Calculated properties

HSE06 run on Tl2SCl4Br2 (No. 139) finished: CBM effective mass = 0.54 mₑ
LDA run on C10H4Cl2N4Se4 (No. 14), with the lattice vectors of C10H4Cl2N4S4 finished: CBM effective mass = 0.79 mₑ
PBEsol run on corundum-type Mg4Ta2O9 (No. 165) finished: CBM effective mass = 1.11 mₑ
r²SCAN run on Sr3Al2O6 (I4/mmm), -1.2% biaxial strain in the (100) plane finished: CBM effective mass = 0.63 mₑ
HSE06 run on B2SbAs (No. 8), +1% uniaxial deformation along [100] finished: CBM effective mass = 0.29 mₑ
r²SCAN run on CdTiSeO6 (No. 163), with the lattice vectors of CdTiTeO6 finished: CBM effective mass = 0.54 mₑ
PBEsol run on SrZrN2 (I-42d), at 1.5 GPa finished: CBM effective mass = 0.58 mₑ
rSCAN run on Ag6BiPS6 (No. 146) finished: CBM effective mass = 0.43 mₑ